Computed values

| crystal | space group | functional | non-dissociative NH3 adsorption energy E_ads with the chosen functional [eV] |
|---|---|---|---|
| (110)-oriented Ce3Ni3Sb4 surface | I-43d, No. 220 | r2SCAN+rVV10 | -1.18 |